First-principles data

The (1 0 0) face of layered perovskite KLaTiO₄ (5.7 Å film) was studied in PET-MAD-S 1.6 (machine-learned potential), where its surface energy γ equals 1.01 J m⁻².